Calculated properties

When an Ir dopant on a Ga site in InGaZnO<sub>4</sub> (IGZO) (P2/m, no. 10) (Ga and Zn ordered in rows, charge +3, spin 1/2, about Cs symmetry, nucleus: In with 6 O at 2.12 to 2.31 Å, 3.71 Å from the atom with the most spin, mean of 2 alike) is calculated with PBEsol on HSE06 geometries (remark: the sign means little, as η is near 1), the indium-115 quadrupole coupling constant eQV_zz/h is 159 MHz. We ran r2SCAN ΔSCF on r2SCAN+rVV10 geometries on an O atom (in C5H13O2Si; bonded to C and Si; accepting an H bond from O; one of 2 alike) of the adsorbed product of the step O-H* + Si(nPr)(OMe)3 → O-Si(nPr)(OMe)2* + MeOH on (101) surface of α-cristobalite SiO<sub>2</sub> with a single-silanol density of 4.9 nm⁻² (coverage 0.61 × 10¹⁴ cm⁻²) (remark: its lab check passed, but had no case like this; the product may have lower forms) and found that its oxygen 1s ionisation energy referred to the adsorbate-free surface's vacuum level after calibration against a single measured line is 538.34 eV, its O 1s CLS relative to the substrate component is 0.36 eV, its O 1s CLS in the initial-state approximation, relative to the substrate peak is 0.36 eV and its screening component of the substrate-referenced oxygen 1s binding-energy shift is 0.00 eV.